Computed values

PBEsol predicts that CdZn2STeSe (C2) has a harmonic average of the effective mass of holes over crystal directions of 0.212 m_e, an arithmetic mean of the Voigt and Reuss shear moduli of 22.77 GPa, a VRH Young's modulus of 60.42 GPa, a Hill-averaged Poisson ratio of 0.327 and a v$_L$ (polycrystal) of 4.059 km s⁻¹.
r²SCAN gives Ca$_2$SiGe$_3$O$_{10}$ (#2) a harmonic average of the effective mass of holes over crystal directions of 2.607 m_e, a highest Γ-point phonon frequency of the simulation cell of 900.6 cm^-1 and a mixing enthalpy with respect to C2/c CaGe$_2$O$_5$ and C2/c CaSi$_2$O$_5$ of 27.09 meV/atom.
r²SCAN+D3(BJ) predicts that Fr$_2$Cu$_2$TiTe$_4$ (#21) has a harmonic average of the effective mass of holes over crystal directions of 0.972 m_e.
LDA gives Mg$_6$CdO$_7$ (#139) a harmonic average of the effective mass of holes over crystal directions of 0.615 m_e.
LDA gives MgCdPb4S2Se4 (Cm) (remark: doubtful) a harmonic average of the effective mass of holes over crystal directions of 0.374 m_e.
r²SCAN predicts that AuIrTe$_2$ (#166) has a harmonic average of the effective mass of holes over crystal directions of 0.780 m_e.
SCAN gives MgAg$_2$GeS$_4$ (#121) a harmonic average of the effective mass of holes over crystal directions of 0.496 m_e.
LDA (VWN) gives K2TeI6 (Fm-3m) (remark: doubtful) a harmonic average of the effective mass of holes over crystal directions of 0.808 m_e.
r²SCAN predicts that RbZnAs (#194) has a harmonic average of the effective mass of holes over crystal directions of 0.126 m_e.
mBEEF predicts that K$_5$RbAu$_4$BrCl (#44) has a harmonic average of the effective mass of holes over crystal directions of 0.332 m_e and a mixing enthalpy with respect to I4/mmm Rb$_6$Au$_4$BrCl and I4/mmm K$_6$Au$_4$BrCl of 1.947 meV/atom.
rVV10 predicts that Mg$_3$Te$_2$S (#8) (remark: doubtful) has a harmonic average of the effective mass of holes over crystal directions of 0.476 m_e.
r²SCAN+rVV10 predicts that Pb$_2$Sn$_2$SeS$_2$Te (#8) (remark: doubtful) has a harmonic average of the effective mass of holes over crystal directions of 0.178 m_e.
r²SCAN predicts that Ba$_2$GeO$_4$ (#70) has a harmonic average of the effective mass of holes over crystal directions of 2.102 m_e.
PBEsol predicts that KLiSO$_4$ (#216) (remark: doubtful) has a harmonic average of the effective mass of holes over crystal directions of 2.546 m_e.
optPBE-vdW gives Be$_2$Hg$_2$SeS$_3$ (#6) a harmonic average of the effective mass of holes over crystal directions of 0.367 m_e, an arithmetic mean of the Voigt and Reuss shear moduli of 27.19 GPa, a VRH Young's modulus of 71.32 GPa, a highest Γ-point phonon frequency of the simulation cell of 554.5 cm^-1, a Hill-averaged Poisson ratio of 0.311 and a v$_L$ (polycrystal) of 4.100 km s⁻¹.
r²SCAN gives Ba$_2$SrB$_2$O$_6$ (#166) (remark: doubtful) a harmonic average of the effective mass of holes over crystal directions of 1.768 m_e.
r²SCAN predicts that Ag$_2$Ga$_2$SeTe$_3$ (#5) has a harmonic average of the effective mass of holes over crystal directions of 0.183 m_e and a highest Γ-point phonon frequency of the simulation cell of 219.8 cm^-1.
AM05 predicts that AlInSi$_2$O$_7$ (#5) (remark: doubtful) has a harmonic average of the effective mass of holes over crystal directions of 1.628 m_e.
PBEsol gives SrPbSe$_2$ (#123) a harmonic average of the effective mass of holes over crystal directions of 0.128 m_e, an arithmetic mean of the Voigt and Reuss shear moduli of 27.15 GPa, a VRH Young's modulus of 68.92 GPa, a stiffness matrix element C11 of 86.72 GPa and a stiffness matrix element C12 of 47.24 GPa.
r²SCAN predicts that Na$_3$Ag$_2$AuC$_6$ (#12) has a harmonic average of the effective mass of holes over crystal directions of 0.892 m_e, a highest Γ-point phonon frequency of the simulation cell of 2024 cm^-1 and a mixing enthalpy with respect to P4/mmm NaAgC$_2$ and P4/mmm NaAuC$_2$ of -2.394 meV/atom.
PBEsol gives NaLiTa2S4 (P-3m1) a harmonic average of the effective mass of holes over crystal directions of 0.607 m_e, an arithmetic mean of the Voigt and Reuss shear moduli of 60.08 GPa, a VRH Young's modulus of 147.5 GPa, a stiffness matrix element C11 of 199.8 GPa and a stiffness matrix element C12 of 52.82 GPa.
optB88-vdW predicts that CaO3 (Aea2) has a harmonic average of the effective mass of holes over crystal directions of 2.065 m_e.
PBEsol predicts that Ga$_2$AlPAs$_2$ (#44) has a harmonic average of the effective mass of holes over crystal directions of 0.174 m_e, an arithmetic mean of the Voigt and Reuss shear moduli of 44.24 GPa, a VRH Young's modulus of 110.9 GPa, a Hill-averaged Poisson ratio of 0.254 and a H$_V$ (empirical estimate) of 6.680 GPa.
PBEsol predicts that Ga$_4$AlSb$_5$ (#119) (remark: doubtful: the gap is so narrow that the bands may be inverted) has a harmonic average of the effective mass of holes over crystal directions of 0.043 m_e.